Simulation summary

According to rev-vdW-DF2//r2SCAN+rVV10, the etch step (*Si)(*SiH)2SiH + CF2(g) → (*SiH)2SiH-CF2-*Si (CF2 inserting into the Si-Si back bond) on Si(110), with one H on each top Si atom (1.25 nm² cell) (remark: not checked against measurements) has a binding energy of the reactant to the surface (negative if bound) of -0.15 eV and a relative energy of the product (separated reactants = 0) of -1.19 eV. According to r2SCAN+rVV10, the etch step (*O)2SiF2 + COF2(g) → (*O)SiF3 + *OCOF (COF2 breaking the Si-O back bond) on amorphous SiO2 with a surface F coverage of 4.1 nm⁻² (at the Si that starts bonded to F at 1.56, F at 1.58, O at 1.60 and O at 1.61 Å, whose 1.61 Å bond breaks, 1.45 nm² cell) (remark: not checked against measurements; one patch of a glass that a learned potential made; one site of one small amorphous model; the surface is metastable, as it has a lower form) has a binding energy of the reactant to the surface (negative if bound) of -0.37 eV, a relative energy of the product (separated reactants = 0) of -0.22 eV and an energy of reaction from isolated reactants to product at the most favorable site sampled of -0.46 eV. At the HSE06-D3(BJ)//r2SCAN+rVV10 level, the reaction Al(CH3)3(g) + H* → Al(CH3)2* + CH4(g) (exchange with a surface group; the molecule's C atom bonds to the surface group's H atom, and the rest of the molecule stays on the surface) at a surface P atom on InP(001) 2×2 surface under H coverage (one H on each dimer, 1.39 nm² cell) (remark: not checked against measurements) shows a binding energy before reaction (negative if bound) of -1.28 eV, an overall reaction energy, from separated reactants to separated products of -1.10 eV, a reaction energy ΔE, separated reactants → adsorbed products (before desorption) of -1.34 eV and a desorption energy of the gas-phase product of 0.24 eV. At the rev-vdW-DF2//r2SCAN+rVV10 level, the etch step (*N)2(*NH)Si(SH) + HF(g) → (*N)2(*NH)SiF + H2S(g) (HF replacing SH) on β-Si3N4(0001) with 6.0 × 10¹⁴ NH2/cm² and 6.0 × 10¹⁴ NH/cm² (1.50 nm² cell) (remark: not checked against measurements) shows a binding energy of the reactant to the surface (negative if bound) of -0.46 eV, an energy of the separated products relative to the separated reactants of -0.83 eV, an energy of the adsorbed products relative to the separated reactants of -1.10 eV and a desorption energy E_des of the volatile product of 0.27 eV. According to rev-vdW-DF2//r2SCAN+rVV10, the reaction GaH(g) + H* → GaH2* (insertion in a surface bond) at a surface Ga atom on H-covered GaN(0001) surface (H on three top atoms in four, 1.05 nm² cell) (remark: not checked against measurements) has a binding energy before reaction (negative if bound) of -2.40 eV and a product energy referenced to the separated reactants of -2.09 eV. At the ωB97M-V//r2SCAN+rVV10 with a CCSD(T) cluster correction level, the reaction SiH2Cl2(g) + H* → SiHCl2* + H2(g) (exchange with a surface group; the two bonds swap partners) at a surface Ge atom on H/Ge(111) (1.25 nm² cell) (remark: not checked against measurements) shows a binding energy before reaction (negative if bound) of -0.27 eV, an overall reaction energy, from separated reactants to separated products of -0.42 eV, a reaction energy ΔE, separated reactants → adsorbed products (before desorption) of -0.46 eV and a desorption energy of the gas-phase product of 0.04 eV. At the r2SCAN+rVV10 level, the reaction PH3(g) + Cl* → PH2* + HCl(g) (exchange with a surface group; the two bonds swap partners) at a surface Ge atom next to Ge on chlorine-passivated silicon (001) surface with 2×1 periodicity (2.36 nm² cell) (remark: not checked against measurements) shows a binding energy before reaction (negative if bound) of -0.13 eV, an overall reaction energy, from separated reactants to separated products of 0.17 eV and a reaction energy ΔE, separated reactants → adsorbed products (before desorption) of 0.43 eV. According to rev-vdW-DF2//r2SCAN+rVV10, the etch step HBr(g) → Br (on 1 Al) + H (on 3 Al) (HBr breaking its H-Br bond) on clean Al(111) slab (1.10 nm² cell) (remark: not checked against measurements) has an initial-state adsorption energy E_ads (negative values indicate binding) of -0.23 eV and an energy of reaction, separated reactants to product of -1.22 eV. At the RPBE//r2SCAN+rVV10 level, the reaction O-H* + Ti(NMe2)4 → O-Ti(NMe2)3* + HNMe2 (first ligand exchange) on amorphous Ta2O5 surface bearing 4.7 OH groups per nm² (1.27 nm² cell) (remark: not checked against measurements; one patch of a glass that a learned potential made) shows a binding energy before reaction (negative if bound) of 1.47 eV, an overall reaction energy, from separated reactants to separated products of -0.96 eV, an overall reaction energy at the best site found, separated reactants to separated products of -0.08 eV, a reaction energy ΔE, separated reactants → adsorbed products (before desorption) of -0.64 eV and a desorption energy of the gas-phase product of -0.32 eV. According to r2SCAN+rVV10, the reaction N-H* + SiH(NMe2)3 → N-SiH(NMe2)2* + HNMe2 (first ligand exchange) on AlN(10-10), with one NH2 on each top Al and one H on each top N (0.93 nm² cell) (remark: not checked against measurements) has a binding energy before reaction (negative if bound) of -0.73 eV and an overall reaction energy at the best site found, separated reactants to separated products of -0.48 eV. At the RPBE//r2SCAN+rVV10 level, the reaction SiH3(NiPr2) → SiH3* + NiPr2* (dissociative adsorption) on Ru(0001), with a quarter layer of O in hcp hollows (2×2) (1.01 nm² cell) (remark: not checked against measurements) shows a binding energy before reaction (negative if bound) of -0.14 eV. At the ωB97M-V//r2SCAN+rVV10 level, the reaction O-H* + AlMe2(OiPr) → O-AlMe(OiPr)* + CH4 (first ligand exchange) on α-phase Al2O3(0001) surface after hydroxylation, with an areal density of bridging OH of 15.3 nm⁻² (1.37 nm² cell) (remark: not checked against measurements) shows a binding energy before reaction (negative if bound) of -2.24 eV, an overall reaction energy, from separated reactants to separated products of -2.58 eV, an overall reaction energy at the best site found, separated reactants to separated products of -3.02 eV, a reaction energy ΔE, separated reactants → adsorbed products (before desorption) of -2.76 eV and a desorption energy of the gas-phase product of 0.18 eV. According to r2SCAN+rVV10, the reaction O-HfCl3* + H2O → O-HfCl2(OH)* + HCl (co-reactant's ligand exchange; following O-H* + HfCl4 → O-HfCl3* + HCl; the grafted Hf is bonded to one O and two OH of the surface) on hydroxylated hexagonal La2O3(0001), with 10.0 OH per nm² (1.20 nm² cell) (remark: not checked against measurements) has a binding energy before reaction (negative if bound) of -0.96 eV, an overall reaction energy, from separated reactants to separated products of 0.57 eV, a reaction energy ΔE, separated reactants → adsorbed products (before desorption) of -0.04 eV and a desorption energy of the gas-phase product of 0.61 eV. At the RPBE//r2SCAN+rVV10 level, the etch step CH3Cl(g) → CH3 (on 1 Si) + Cl (on 1 Si) (CH3Cl breaking its C-Cl bond) on pristine CoSi2(111) with its top three atomic layers stacked Si/Co/Si (1.10 nm² cell) (remark: not checked against measurements) shows an initial-state adsorption energy E_ads (negative values indicate binding) of 0.25 eV and an energy of reaction, separated reactants to product of -1.00 eV. According to RPBE//r2SCAN+rVV10, the ligand transfer F* + TiCl4 → Cl* + TiFCl3, which hands Cl to a top Ti atom (originally bonded to 4 O and 2 F) on fluorinated anatase TiO2(101) at 10.3 F/nm² (1.16 nm² cell) (remark: not checked against measurements) has an initial-state adsorption energy E_ads (negative values indicate binding) of 0.26 eV, a net reaction energy including product desorption, relative to the separated reactants of 0.06 eV, a reaction energy before product desorption, relative to the separated reactants of 0.40 eV and a desorption energy of the volatile product of -0.34 eV. According to HSE06-D3(BJ)//r2SCAN+rVV10, the reaction SiCl2(g) → SiCl2* (addition to dangling bonds; the Si atom bridges the two sites) at an atom of a step's edge and a top atom bonded to it (bare Si and bare C) on otherwise hydrogen-terminated 4H-SiC(000-1) surface with steps one bilayer high (2.62 nm² cell) (remark: not checked against measurements; one of the step's bonds has already formed) has a binding energy before reaction (negative if bound) of -2.06 eV. At the r2SCAN+rVV10 level, the reaction O-H* + ZrCp(NMe2)3 → O-Zr(C5H5)(NMe2)2* + HNMe2 (first ligand exchange) on monoclinic ZrO2(-111) ALD starting surface with 4.5 bridging hydroxyls (OH) per nm² (1.33 nm² cell) (remark: not checked against measurements; a more strongly bound state lies off this path) shows a binding energy before reaction (negative if bound) of -1.42 eV. At the rev-vdW-DF2//r2SCAN+rVV10 level, the reaction N-H* + HfCl4 → N-HfCl3* + HCl (first ligand exchange) on TiN(111), with a full layer of NH in the places of the next N (0.93 nm² cell) (remark: not checked against measurements) shows a binding energy before reaction (negative if bound) of -1.32 eV, an overall reaction energy, from separated reactants to separated products of -1.04 eV, a reaction energy ΔE, separated reactants → adsorbed products (before desorption) of -1.44 eV and a desorption energy of the gas-phase product of 0.40 eV.